Simulation summary

With r²SCAN, we obtain for Nb4InC2Sb [P-6m2] an imaginary dielectric function ε2 (interband only) at 0.5 eV of 51, an imaginary dielectric function ε2 (interband only) at 0.75 eV of 57, an imaginary dielectric function ε2 (interband only) at 1 eV of 37, an imaginary dielectric function ε2 (interband only) at 1.25 eV of 29, an imaginary dielectric function ε2 (interband only) at 1.5 eV of 28 and an imaginary dielectric function ε2 (interband only) at 2 eV of 21.